First-principles data

* AuCu$_4$Sn$_3$ [#25], Zn atom occupying an Au lattice site (Zn$_{Au}$), on 1 of 4 sublattice sites: r2SCAN+SOC (remark: doubtful: it includes the strain energy of another functional's geometry) substitution energy -0.01 eV
* Pd2Sn [Pnma], Li substituting for Sn, 1 in 8: PBEsol density of states within about 0.4 eV of the Fermi level 0.314 states/eV per atom
* monoclinic AlNbO$_4$ [#12], Zr atom occupying an Al lattice site (Zr$_{Al}$), on 1 of 6 sublattice sites: PET-OMat-S+D3(BJ) (machine-learned potential) substitution energy -0.59 eV
* Cs$_2$FrNbO$_4$ [#121]: PBEsol highest zone-centre vibration of the computed cell 794.3 cm⁻¹
* PdNi4, (100) film, about 7 Å thick ({211} on the underlying cubic axes): r2SCAN net magnetic moment 0.70 μB per atom
* IrRh$_2$, (001)-oriented film, approx. thickness 11 Å, Ni instead of the outermost Ir: LDA density of states within about 0.2 eV of the Fermi level 1.506 states/eV per atom
* Ge2Se3 [R-3m], Sb substituting for Se (6-fold site), 1 in 21: HSE06 (remark: doubtful: it includes the strain energy of another functional's geometry) substitution energy 0.50 eV
* Mg$_6$Y$_2$Zr (11-20) [#191], d$_{slab}$ = 8.9 Å: v2-sregTM work function 3.78 eV
* BaSnZn (11-20) [#194], d$_{slab}$ = 4.6 Å: HSE06 (remark: doubtful: this k-mesh is coarse for a metal) electron affinity 2.43 eV
* CuGeIrS$_4$ [#74], neutral interstitial H atom (H$_{i}$), supercell size: 28 atoms, reference: pure elements: LDA (remark: doubtful: it includes the strain energy of another functional's geometry) formation energy 0.88 eV
* NbO$_4$Y (010) [#13], d$_{slab}$ = 5.4 Å: LDA (remark: doubtful: it includes the strain energy of another functional's geometry) surface energy 1.80 J/m²
* TiMo2S5Se [Cm], sheet, 1 layer: HSE06+D3(BJ) computed smallest direct gap 0.639 eV